MgO [Fm-3m], interstitial P, charge +3 / HSE / P–O interatomic distance (3 closest O neighbours): 1.61 Å / k_stretch(P–O) for the 3 nearest O atoms: 22.8 eV/Å² / nearest-neighbor P–Mg distance: 2.17 Å / radial force constant of the shortest P–Mg pair: 19.2 eV/Å²